## SrRuO3(010) deposited on orthorhombic SrZrO3(010)
r2SCAN+rVV10 results
shortest distance across the interface: 1.94 Å
interface dipole: 2.59 eV